Computed values

MgTi2C (#160) / PBEsol+SOC / density of states within about 0.2 eV of the Fermi level: 0.714 states/eV per atom
CoPdSi (#129) / PBEsol (remark: without LO-TO splitting) / highest zone-center phonon: 427 cm-1
C6H10Se6 (#5), at 6 GPa / HSE06+D3(BJ) / computed smallest direct gap: 1.670 eV
PdNiInSn (#99), -3.6% uniaxial strain along [001], other dimensions held / HSE12s / density of states within about 0.2 eV of the Fermi level: 0.255 states/eV per atom / mean Fermi velocity: 9.482 10⁵ m/s
Ba3MgTa2S9 (#164) / HSE06 / density: 5.101 g/cm³ / mean distance to the nearest neighbour: 2.600 Å / lattice constant a: 6.917 Å / lattice constant c: 8.537 Å / mean distance from the S site to its 2 nearest neighbours: 2.454 Å
MgGd3O (#166) / SCAN+rVV10 / magnetic moment: 0.00 μB/atom
SrHfO3 (Cmcm), -1% uniaxial strain along [100] / HSE06 / lattice constant a: 5.863 Å / lattice constant b: 12.40 Å / lattice constant c: 5.718 Å / density: 5.020 g/cm³ / mean distance to the nearest neighbour: 2.036 Å / shortest distance from O to its first shell of neighbours: 1.858 Å [expt.: unstrained SrHfO3 (orthorhombic perovskite, Pnma): density 7.6 g/cm³]
AgPSe (#62), +1.6% biaxial strain in the (001) plane / r2SCAN / longest distance from P to its first shell of neighbours: 2.404 Å / strain normal to the (001) plane: -1.747 %
C20H18 (C2), +1.2% biaxial strain in the (001) plane / HSE06+D3 / computed band gap: 3.95 eV
NaTbO2 (#141) / HSE06 / computed band gap: 4.58 eV
Fe4RhGa5 (#123) / PET-OMat-S (machine-learned potential) / elastic constant C44: 87.19 GPa / Poisson's ratio (Hill average): 0.326 / longitudinal speed of sound in a polycrystal: 5.298 km/s / transverse speed of sound in a polycrystal: 2.692 km/s / elastic Debye temperature: 387.3 K
EuAgAl3 (#107) / HSE06 / volume: 21.4 Å³/atom